According to AM05, the (10-11) surface of Ni2Se3 (R-3c) (7.5 Å film) has a WF of 5.0 eV.

At the rev-vdW-DF2 level, the (010) surface of Au₆Mg₂Pd (C2/m, monoclinic) (t_film = 7.9 Å) shows a WF of 4.8 eV.

According to PBEsol, the (010) surface of Al₂La₃Sn₂ (Immm, orthorhombic) (t_film = 6.8 Å) has a WF of 3.4 eV.

According to HSE06, a (112̄0) slab of molybdenum hemicarbide (ca. 10 Å thick, outermost molybdenum exchanged for chromium) (remark: doubtful: the result may owe much to the strain of another method's geometry) has a WF of 4.4 eV.